DFT results

| Compound | Symmetry | Theory | Remark | Net moment [μB/atom] |
|---|---|---|---|---|
| MoW2YO8 | P2/c, No. 13 | r²SCAN+U | - | 0.00 |
| Bi2Ca2O7 | Pnma, No. 62 | r²SCAN | - | 0.00 |
| Th5Si3 | P6_3/mcm, No. 193 | r²SCAN | - | 0.00 |
| Ga2SrO4 | Fd-3m, No. 227 | r²SCAN | - | 0.00 |
| Hf6Sc5N12 | P-3m1, No. 164 | r²SCAN | - | 0.00 |
| Ru2AgS2Cl | I4/mmm, No. 139 | r²SCAN | - | 0.00 |
| fluorite-type NiSi2 | - | r²SCAN | - | 0.00 |
| Ga3ZnAg4O8 | R-3m, No. 166 | r²SCAN | - | 0.00 |
| Mg2PbO4 | P4_122, No. 91 | HSE06 | - | 0.00 |
| Ho2Te4O11 | C2/c, No. 15 | r²SCAN | 4f moments left out | 0.00 |
| YHf3N5 | Cmcm | PBEsol | - | 0.00 |
| Ir4Cu4BiBa7O24 | P4_2, No. 77 | r²SCAN+U | - | 0.00 |
| Mg5TeSe3S | P3m1 | r²SCAN | - | 0.00 |
| La4CuAl3O12 | R-3c | r²SCAN | the magnetic order is undecided | 0.10 |
| VHf4Te4 | I4/m, No. 87 | PBEsol | - | 0.00 |
| CeBa2N2 | P4/nmm, No. 129 | r²SCAN+rVV10 | - | 0.00 |